First-principles data

We ran DFT (PBEsol) on CoRu3NbHf3 (Amm2, no. 38) and found that its average DOS within approximately ±0.2 eV of the Fermi level is 0.624 states/eV per atom, its spin polarisation in the vicinity of the Fermi level is 8.32 % and its maximum atom-resolved spin moment is 1.105 μB.
We ran DFT (r2SCAN) on VTiO4 (C2/m, no. 12) and found that its V/N is 12 Å³/atom.
When GaCuBeSe3 (P1, no. 1) (71% unlike-species pairs, Cm ordering) is calculated with hybrid DFT (HSE06), the lattice constant a is 3.843 Å, the unit cell dimension b is 5.508 Å, the lattice constant c is 6.669 Å, the theoretical density is 5.160 g/cm³ and the average nearest-neighbor distance ⟨d_NN⟩ is 2.286 Å.
When PdTe2Br6 (P-1, no. 2) is calculated with rVV10, the lowest optical phonon frequency at Γ (imaginary shown as negative) is 28.37 1/cm.
When CoFe3Gd4Si4 (I-42m, no. 121) is calculated with PET-OMat-S (machine-learned potential), the B_0 is 57 GPa.
When Cu4Ni3Mo (P-4m2, no. 115) is calculated with DFT (r2SCAN) (remark: doubtful), the V/N is 12 Å³/atom.
We ran DFT (r2SCAN) on Pb5Pt2 (R-3m, no. 166) and found that its average DOS within approximately ±0.2 eV of the Fermi level is 0.484 states/eV per atom, its modulus of rigidity (Hill average) is 15.46 GPa, its E_VRH is 43.07 GPa, its elastic constant C11 is 90.57 GPa, its elastic constant C12 is 57.03 GPa and its elastic constant C13 is 59.52 GPa.
When MoV5 (P-3m1, no. 164) is calculated with DFT (r2SCAN), the elastic constant C33 is 225.1 GPa, the elastic constant C44 is 65.10 GPa, the polycrystalline Poisson's ratio ν (Hill average) is 0.414, the polycrystalline longitudinal elastic wave velocity v_l is 5.989 km/s, the speed of sound (shear waves, polycrystal) is 2.289 km/s and the Debye temperature derived from elastic moduli is 323.8 K.